First-principles data

According to DFT-PBEsol, a neutral Ta_{V} center in Ta2VFe3 in R-3m, no. 166 (24-atom supercell, elemental reference states) has a defect formation energy of 0.76 eV.